1. Cd₂Hg₄Se₃Te₃ (space group P3m1): HSE theoretical band gap 0.00 eV
2. RbKCu₄Cl₄I₂ (space group Pm), +4.5% biaxial strain in the (100) plane, other dimensions held: HSE theoretical band gap 3.34 eV
3. CaCoIn (space group Pnma): HSE theoretical band gap 0.00 eV
4. Ta₃Cr₂ (space group I4/mmm), +1.2% biaxial strain in the (001) plane: BEEF-vdW theoretical band gap 0.00 eV
5. TaMoRh₈ (space group Cmmm), +2% biaxial strain in the (001) plane: MS-B86bl theoretical band gap 0.00 eV
6. SrPtCuGa2 (space group P4/nmm), +1% biaxial strain in the (001) plane: HSE theoretical band gap 0.00 eV
7. Mg2AgAlSe4 (space group I-42m): HSE theoretical band gap 2.87 eV
8. LaMn₂Sn₂N (space group Cmmm): r²SCAN theoretical band gap 0.00 eV
9. 2H-vanadium ditelluride: AM05+SOC theoretical band gap 0.00 eV
10. α-tin(II) pyrophosphate: CAM-B3LYP theoretical band gap 7.59 eV
11. Mo₃Se₂S₂Te₂ (space group Cm), at 3 GPa: HSE theoretical band gap 0.95 eV
12. C₈H₂₀AsLiO₄ (space group C2/c): GW (G0W0@r2SCAN) theoretical band gap 2.62 eV